Computed values

| crystal | system | functional | remark | result |
|---|---|---|---|---|
| gaseous ZnCl(O2CH) | name: chloro(formato)zinc | binary-encounter-Bethe (BEB) theory on G0W0 levels//ωB97X-D3(BJ) | this method missed its lab check | peak total electron-impact ionisation cross-section 10.6 Å² |
| gaseous Pd(OH)(hfac) | name: (hexafluoroacetylacetonato)(hydroxo)palladium | binary-encounter-Bethe (BEB) theory on Hartree-Fock orbitals with an ωB97M-V threshold | not checked against measurements | peak total electron-impact ionisation cross-section 20.9 Å²; electron energy at the peak of the ionisation cross section 110 eV |
| gaseous GaH(NH3) | name: amminehydridogallium | binary-encounter-Bethe (BEB) theory on Hartree-Fock orbitals with an ωB97M-V threshold | this method missed its lab check | peak total electron-impact ionisation cross-section 7.46 Å² |
| gaseous TaCl5(NMe3) | name: pentachloro(trimethylamine)tantalum | binary-encounter-Bethe (BEB) theory on G0W0 levels//ωB97X-D3(BJ) | not checked against measurements | peak total electron-impact ionisation cross-section 33.2 Å²; electron energy at the peak of the ionisation cross section 70 eV |
| gaseous acnac | name: the neutral radical of the 4-methylamino-3-penten-2-onato ligand | binary-encounter-Bethe (BEB) theory on G0W0 levels//ωB97X-D3(BJ) | this method missed its lab check | peak total electron-impact ionisation cross-section 19.0 Å² |
| gaseous CoCp(C4H6) | name: (butadiene)(cyclopentadienyl)cobalt | binary-encounter-Bethe (BEB) theory on Hartree-Fock orbitals with an ωB97M-V threshold | not checked against measurements; its ionization threshold is unsure | peak total electron-impact ionisation cross-section 23.8 Å²; electron energy at the peak of the ionisation cross section 82 eV |
| gaseous MnCl2 | name: manganese dichloride | binary-encounter-Bethe (BEB) theory on G0W0 levels//ωB97X-D3(BJ) | not checked against measurements | peak total electron-impact ionisation cross-section 10.2 Å²; electron energy at the peak of the ionisation cross section 74 eV |
| gaseous SbF5 | name: antimony pentafluoride | binary-encounter-Bethe (BEB) theory on G0W0 levels//ωB97X-D3(BJ) | this method missed its lab check | peak total electron-impact ionisation cross-section 8.70 Å² |